Simulation summary

H<sub>2</sub> adsorbed on Al-terminated RuAl(100) precovered with 5.6 I per nm², supercell area of 1.07 nm² | rev-vdW-DF2 (remark: a stray imaginary mode, so a lower structure may lie near) | H-H bond length within the adsorbate 0.75 Å